Simulation summary

Compound	Symmetry	System	Theory	Remark	Result
Ge4SeS3	No. 2	F(i) center, alloy with an ordered atomic arrangement	hybrid DFT (HSE06)	a lower state may be missing; this method missed its lab check	highest stable charge 1 e; lowest stable charge -1 e
Ga3AlP4	P-43m	Sb on Ga's site, an ordered alloy	r²SCAN with HSE06 band edges	a further charge may be stable	highest stable charge 2 e; lowest stable charge 0.00 e
ZnInGaO4 (indium gallium zinc oxide)	No. 160	Au(i) center	DD-RSH-CAM	a further charge may be stable; a lower state may be missing; the guest may have taken a host atom's site; this method missed its lab check	highest stable charge 3 e
Si2CN4 (silicon carbodiimide nitride)	No. 41	Re(C) center	DD-RSH-CAM	the carriers may be the host's own; a charge may not be stable; a further charge may be stable	highest stable charge 3 e